{"compound": "Be2CuAlTe4", "space_group": "I-42m", "method": "r²SCAN", "density [g/cm³]": 5.138, "mean distance to the nearest neighbour [Å]": 2.506, "lattice constant a [Å]": 5.839, "lattice constant c [Å]": 11.73, "mean distance from the Al site to its 4 nearest neighbours [Å]": 2.620}
{"compound": "RbBiS2", "space_group": "R3m", "method": "r²SCAN", "density [g/cm³]": 5.136, "mean distance to the nearest neighbour [Å]": 2.973, "lattice constant a [Å]": 4.138, "lattice constant c [Å]": 23.45, "mean distance from the Rb site to its 6 nearest neighbours [Å]": 3.343}
{"compound": "Cu7Ge", "space_group": "Fm-3m", "method": "r²SCAN", "density [g/cm³]": 9.048, "mean distance to the nearest neighbour [Å]": 2.561, "lattice constant a [Å]": 7.242, "mean distance from the Ge site to its 12 nearest neighbours [Å]": 2.561}
{"compound": "NbSbO5", "space_group": "P4/n", "method": "r²SCAN", "density [g/cm³]": 5.178, "mean distance to the nearest neighbour [Å]": 1.843, "lattice constant a [Å]": 6.839, "lattice constant c [Å]": 4.040, "mean distance from the Sb site to its 4 nearest neighbours [Å]": 1.867}
{"compound": "zincblende ZnS", "space_group": "F-43m", "system": "+3% strain applied along the [110] axis", "method": "r²SCAN", "density [g/cm³]": 4.094, "mean distance to the nearest neighbour [Å]": 2.335, "shortest distance from S to its first shell of neighbours [Å]": 2.335, "longest distance from S to its first shell of neighbours [Å]": 2.350, "mean transverse strain [%]": -0.902, "measured": "unstrained ZnS (β, cubic, F-43m): density 4.102 g/cm³"}
{"compound": "hexagonal Gd2O3", "method": "GGA-PBEsol", "density [g/cm³]": 8.691, "mean distance to the nearest neighbour [Å]": 2.297, "lattice constant a [Å]": 3.702, "lattice constant c [Å]": 5.835, "mean distance from Gd to its 4 nearest neighbours [Å]": 2.251, "measured": "Gd2O3 (Ia-3): density 7630 kg/m³"}
{"compound": "TiTaRuAl3", "space_group": "Amm2", "method": "r²SCAN", "density [g/cm³]": 7.418, "mean distance to the nearest neighbour [Å]": 2.708, "lattice constant a [Å]": 4.040, "lattice constant b [Å]": 3.902, "lattice constant c [Å]": 11.67, "mean distance from the Ru site to its 12 nearest neighbours [Å]": 2.764}
{"compound": "Ba3SrTa2S9", "space_group": "P-3m1", "method": "r²SCAN", "density [g/cm³]": 4.669, "mean distance to the nearest neighbour [Å]": 2.603, "lattice constant a [Å]": 6.988, "lattice constant c [Å]": 9.671, "mean distance from the S site to its first shell of neighbours [Å]": 2.459}
{"compound": "Ag4SiGeSe6", "space_group": "Cm", "method": "r²SCAN", "density [g/cm³]": 5.517, "mean distance to the nearest neighbour [Å]": 2.416, "lattice constant a [Å]": 7.403, "lattice constant b [Å]": 12.21, "lattice constant c [Å]": 7.406, "β of the conventional cell [°]": 115.2}
{"compound": "CdHgZnSe3", "space_group": "P3m1", "method": "r²SCAN", "density [g/cm³]": 6.321, "mean distance to the nearest neighbour [Å]": 2.558, "lattice constant a [Å]": 4.223, "lattice constant c [Å]": 10.46, "mean distance from the Se site to its 4 nearest neighbours [Å]": 2.599}
{"compound": "alpha-KHF2", "space_group": "I4/mcm", "method": "r²SCAN", "density [g/cm³]": 2.446, "mean distance to the nearest neighbour [Å]": 1.538, "lattice constant a [Å]": 5.615, "lattice constant c [Å]": 6.727, "mean distance from the F site to its first shell of neighbours [Å]": 1.138, "measured": "density 2.37 g/cm³, a = 5.67, c = 6.81 Å (tetragonal)"}
{"compound": "Au2In2CuSb", "space_group": "R3m", "method": "r²SCAN", "density [g/cm³]": 10.05, "mean distance to the nearest neighbour [Å]": 2.705, "lattice constant a [Å]": 4.538, "lattice constant c [Å]": 22.48, "mean distance from the Cu site to its 4 nearest neighbours [Å]": 2.779}